We ran DFT (PBEsol) on perovskite CaHfO3 ((001) film at -2% biaxial strain, space group P21/m, pseudocubic axes a ≤ b, single domain at 0 K and fixed strain) (remark: not checked against measurements) and found that its secant permittivity along the film normal between ±1 MV/cm is 30.1, its out-of-plane induced polarization at 1 MV/cm is 2.58 μC/cm² and its out-of-plane energy storage density at 1 MV/cm is 1.29 J/cm³.
We ran DFT (PBEsol) on Ruddlesden-Popper Sr3Ti2O7 with 2 La for Sr and 2 Al for Ti in 2 formula units (lowest arrangement found, stress-free, space group P21/m, the ideal Ruddlesden-Popper cell's axes a ≤ b, single domain at 0 K and fixed strain) (remark: the same calculation in r2SCAN+rVV10 missed its lab check; its symmetry isn't settled) and found that its dielectric constant along b between fields of ±1 MV/cm is 35.4, its P(1 MV/cm) − P(0) along b is 3.04 μC/cm² and its energy storage density at 1 MV/cm along b is 1.52 J/cm³.